Computed values

- cubic Y2O3, chlorine-on-oxygen substitution, charge state +1: r2SCAN (remark: such values missed their lab check) initial-state shift in O 1s core-electron binding energy (ΔCEBE) from its perfect-crystal value, for a single atom 3.5 Å from the defect center 0.30 eV, initial-state shift in O 1s core-electron binding energy (ΔCEBE) from its perfect-crystal value, for a single atom 3.6 Å from the defect center 0.29 eV, O 1s ΔBE (initial state, defective minus perfect crystal, 2-atom average at 3.7 Å from the defect center) 0.30 eV, initial-state shift in O 1s core-electron binding energy (ΔCEBE) from its perfect-crystal value, for a single atom 4.4 Å from the defect center 0.40 eV, initial-state shift in O 1s core-electron binding energy (ΔCEBE) from its perfect-crystal value, for a single atom 4.6 Å from the defect center 0.42 eV, initial-state shift in O 1s core-electron binding energy (ΔCEBE) from its perfect-crystal value, for a single atom 4.7 Å from the defect center 0.48 eV
- bixbyite In2O3 (No. 206), native oxygen interstitial, charge state -2: r2SCAN (remark: such values missed their lab check) initial-state shift in O 1s core-electron binding energy (ΔCEBE) from its perfect-crystal value, for a single atom 0.0 Å from the defect center -2.24 eV, oxygen 1s initial-state chemical shift in binding energy, referenced to the perfect lattice and averaged over the 3 atoms in the lower-valued of 2 distinct sets lying 2.6 Å from the centre of the defect -1.30 eV, initial-state O 1s core-level binding energy shift relative to the pristine crystal, averaged over 3 atoms at 2.6 Å from the defect center (higher value of 2 inequivalent site types at that distance) -1.04 eV, O 1s ΔBE (initial state, defective minus perfect crystal, 3-atom average at 3.5 Å from the defect center) -0.66 eV, initial-state shift in O 1s core-electron binding energy (ΔCEBE) from its perfect-crystal value, for a single atom 3.9 Å from the defect center -0.69 eV
- α-quartz SiO2 (No. 154), defect pair of a fluorine interstitial defect and an arsenic-on-silicon substitution, charge state 0: r2SCAN (remark: such values missed their lab check) initial-state ΔEB(O 1s), defective minus perfect crystal, for a single atom 1.9 Å from the defect centre (lower signed value of 2 site types there) 0.66 eV, initial-state O 1s core-level binding energy shift relative to the pristine crystal, averaged over 2 atoms at 1.9 Å from the defect center (higher value of 2 inequivalent site types at that distance) 0.72 eV, initial-state shift in O 1s core-electron binding energy (ΔCEBE) from its perfect-crystal value, for a single atom 2.6 Å from the defect center 0.22 eV, initial-state shift in Si 2p core-electron binding energy (ΔCEBE) from its perfect-crystal value, for a single atom 2.8 Å from the defect center 0.24 eV, initial-state shift in Si 2p core-electron binding energy (ΔCEBE) from its perfect-crystal value, for a single atom 2.9 Å from the defect center 0.20 eV, initial-state shift in O 1s core-electron binding energy (ΔCEBE) from its perfect-crystal value, for a single atom 3.1 Å from the defect center 0.06 eV
- Si2N2O (Cmc21), Ti on Si's site, charge 0: r2SCAN (remark: such values missed their lab check) initial-state shift in O 1s core-electron binding energy (ΔCEBE) from its perfect-crystal value, for a single atom 1.8 Å from the defect center -0.18 eV, nitrogen 1s initial-state chemical shift in binding energy, referenced to the perfect lattice and averaged over the 2 atoms in the lower-valued of 2 distinct sets lying 1.9 Å from the centre of the defect -0.19 eV, initial-state ΔEB(N 1s) w.r.t. perfect crystal (one atom at r = 1.9 Å from defect center, higher-valued of 2 site types at this r) -0.10 eV, initial-state ΔEB(N 1s), defective minus perfect crystal, for a single atom 3.2 Å from the defect centre (lower signed value of 2 site types there) 0.07 eV, initial-state ΔEB(N 1s) w.r.t. perfect crystal (one atom at r = 3.2 Å from defect center, higher-valued of 2 site types at this r) 0.13 eV, initial-state shift in O 1s core-electron binding energy (ΔCEBE) from its perfect-crystal value, for a single atom 3.3 Å from the defect center 0.05 eV
- alpha-Al2O3 (R-3c), P on O's site, charge +1: r2SCAN (remark: such values missed their lab check) initial-state shift in O 1s core-electron binding energy (ΔCEBE) from its perfect-crystal value, for a single atom 1.8 Å from the defect center 2.11 eV, initial-state shift in O 1s core-electron binding energy (ΔCEBE) from its perfect-crystal value, for a single atom 2.6 Å from the defect center 0.22 eV, initial-state O 1s core-level binding energy shift relative to pristine bulk for an atom 2.7 Å from the defect center (3rd highest value among 3 inequivalent site types at that distance) -0.03 eV, initial-state O 1s core-level shift (ΔBE) from pristine bulk for one atom in the shell 2.7 Å from the defect center, ranked 2nd of the shell's 3 site classes by decreasing value 0.23 eV, O 1s binding energy shift from the defect-free crystal in the initial-state approximation, for one atom 2.7 Å from the defect centre (highest value of 3 site types at this distance) 0.33 eV, initial-state shift in O 1s core-electron binding energy (ΔCEBE) from its perfect-crystal value, for a single atom 2.8 Å from the defect center 0.18 eV
- InGaZnO4 (No. 10), defect pair of a native oxygen interstitial and an aluminum-on-gallium substitution, host with row-type Ga–Zn order, defect in charge state q = -2: r2SCAN (remark: such values missed their lab check) initial-state shift in O 1s core-electron binding energy (ΔCEBE) from its perfect-crystal value, for a single atom 0.9 Å from the defect center -1.81 eV, initial-state shift in O 1s core-electron binding energy (ΔCEBE) from its perfect-crystal value, for a single atom 1.9 Å from the defect center -2.12 eV, initial-state shift in O 1s core-electron binding energy (ΔCEBE) from its perfect-crystal value, for a single atom 2.2 Å from the defect center -0.49 eV, initial-state ΔEB(O 1s), defective minus perfect crystal, for a single atom 3.0 Å from the defect centre (lower signed value of 2 site types there) -1.22 eV, initial-state ΔEB(O 1s) w.r.t. perfect crystal (one atom at r = 3.0 Å from defect center, higher-valued of 2 site types at this r) -0.77 eV, initial-state O 1s core-level binding energy shift relative to pristine bulk for an atom 3.2 Å from the defect center (3rd highest value among 3 inequivalent site types at that distance) -1.45 eV
- ordered Hf0.5Zr0.5O2 (No. 7), defect pair of a fluorine-on-oxygen substitution and a fluorine-on-oxygen substitution, polar orthorhombic, plane-by-plane Hf/Zr (001) stacking, charge q = -2, at the O position with 2 bonds to Zr (d = 2.04–2.16 Å) and 1 to Hf (d = 2.13 Å) and that with 2 bonds to Zr (d = 2.03–2.16 Å) and 1 to Hf (d = 2.13 Å): r2SCAN (remark: such values missed their lab check) initial-state shift in O 1s core-electron binding energy (ΔCEBE) from its perfect-crystal value, for a single atom 3.6 Å from the defect center -0.20 eV, initial-state ΔEB(O 1s), defective minus perfect crystal, for a single atom 3.8 Å from the defect centre (lower signed value of 2 site types there) -0.46 eV, initial-state ΔEB(O 1s) w.r.t. perfect crystal (one atom at r = 3.8 Å from defect center, higher-valued of 2 site types at this r) -0.18 eV, initial-state shift in O 1s core-electron binding energy (ΔCEBE) from its perfect-crystal value, for a single atom 4.0 Å from the defect center -0.23 eV, initial-state shift in O 1s core-electron binding energy (ΔCEBE) from its perfect-crystal value, for a single atom 4.4 Å from the defect center -0.63 eV
- monoclinic HfO2 (P21/c), F on O's site next to interstitial H, charge 0, on the O site with 3 Hf at 2.04 to 2.14 Å: r2SCAN (remark: such values missed their lab check) initial-state shift in O 1s core-electron binding energy (ΔCEBE) from its perfect-crystal value, for a single atom 2.4 Å from the defect center 0.21 eV, initial-state shift in O 1s core-electron binding energy (ΔCEBE) from its perfect-crystal value, for a single atom 2.6 Å from the defect center 0.03 eV, initial-state shift in O 1s core-electron binding energy (ΔCEBE) from its perfect-crystal value, for a single atom 2.7 Å from the defect center 0.12 eV, initial-state ΔEB(O 1s), defective minus perfect crystal, for a single atom 2.9 Å from the defect centre (lower signed value of 2 site types there) -0.24 eV, initial-state ΔEB(O 1s) w.r.t. perfect crystal (one atom at r = 2.9 Å from defect center, higher-valued of 2 site types at this r) -0.04 eV, initial-state shift in O 1s core-electron binding energy (ΔCEBE) from its perfect-crystal value, for a single atom 3.0 Å from the defect center 0.13 eV
- HfSiO4 (No. 141), yttrium-on-hafnium substitution, charge state -1: r2SCAN (remark: such values missed their lab check) O 1s ΔBE (initial state, defective minus perfect crystal, 4-atom average at 2.2 Å from the defect center) -0.76 eV, O 1s ΔBE (initial state, defective minus perfect crystal, 4-atom average at 2.4 Å from the defect center) -0.64 eV
- MgO (Fm-3m), C on O's site, charge +4: r2SCAN (remark: such values missed their lab check) O 1s ΔBE (initial state, defective minus perfect crystal, 3-atom average at 2.0 Å from the defect center) 4.03 eV, O 1s ΔBE (initial state, defective minus perfect crystal, 2-atom average at 3.1 Å from the defect center) 1.76 eV, O 1s ΔBE (initial state, defective minus perfect crystal, 2-atom average at 3.6 Å from the defect center) 1.52 eV, initial-state shift in O 1s core-electron binding energy (ΔCEBE) from its perfect-crystal value, for a single atom 3.7 Å from the defect center 1.52 eV
- wurtzite ZnO (P63mc), Os on Zn's site, charge +2: r2SCAN (remark: such values missed their lab check) O 1s ΔBE (initial state, defective minus perfect crystal, 3-atom average at 1.9 Å from the defect center) 2.01 eV, initial-state shift in O 1s core-electron binding energy (ΔCEBE) from its perfect-crystal value, for a single atom 2.1 Å from the defect center 1.15 eV, initial-state shift in O 1s core-electron binding energy (ΔCEBE) from its perfect-crystal value, for a single atom 2.2 Å from the defect center 1.15 eV
- monoclinic ZrO2 (P21/c), Al on Zr's site next to a vacancy of O, charge -1, on the O site with 4 Zr at 2.15 to 2.27 Å: r2SCAN (remark: such values missed their lab check) initial-state shift in O 1s core-electron binding energy (ΔCEBE) from its perfect-crystal value, for a single atom 3.3 Å from the defect center -0.73 eV, initial-state shift in O 1s core-electron binding energy (ΔCEBE) from its perfect-crystal value, for a single atom 3.4 Å from the defect center -0.01 eV, initial-state shift in O 1s core-electron binding energy (ΔCEBE) from its perfect-crystal value, for a single atom 3.5 Å from the defect center -0.02 eV
- beta-Ga2O3, indium-on-gallium substitution, net charge 0, at the Ga lattice position having 6 O atoms 1.94 to 2.07 Å away: r2SCAN (remark: such values missed their lab check) O 1s ΔBE (initial state, defective minus perfect crystal, 3-atom average at 2.1 Å from the defect center) -0.10 eV, O 1s ΔBE (initial state, defective minus perfect crystal, 3-atom average at 2.2 Å from the defect center) -0.04 eV, initial-state shift in O 1s core-electron binding energy (ΔCEBE) from its perfect-crystal value, for a single atom 3.3 Å from the defect center 0.15 eV, initial-state shift in O 1s core-electron binding energy (ΔCEBE) from its perfect-crystal value, for a single atom 3.5 Å from the defect center 0.08 eV, initial-state shift in O 1s core-electron binding energy (ΔCEBE) from its perfect-crystal value, for a single atom 3.6 Å from the defect center 0.05 eV
- zircon-type ZrSiO4, oxygen vacancy defect, charge state +2: r2SCAN (remark: such values missed their lab check) O 1s ΔBE (initial state, defective minus perfect crystal, 2-atom average at 3.4 Å from the defect center) 0.34 eV, initial-state shift in O 1s core-electron binding energy (ΔCEBE) from its perfect-crystal value, for a single atom 3.8 Å from the defect center 0.76 eV, initial-state shift in O 1s core-electron binding energy (ΔCEBE) from its perfect-crystal value, for a single atom 4.2 Å from the defect center 1.53 eV, initial-state shift in O 1s core-electron binding energy (ΔCEBE) from its perfect-crystal value, for a single atom 4.3 Å from the defect center 0.91 eV